Simulation summary

We ran GW (G₀W₀@r²SCAN) on silicon-site germanium in AgCuZnSiTe₄ (I-4) (1 in 4) and found that its calculated maximum gap around the Fermi energy is 0.455 eV and its calculated electronic gap between occupied and empty levels is 0.455 eV. We ran WC on rock-salt KCl (Fm-3m) and found that its calculated maximum gap around the Fermi energy is 5.140 eV and its calculated electronic gap between occupied and empty levels is 5.140 eV. Measurements on KCl (Fm-3m) find a band gap of 8.4 eV (direct).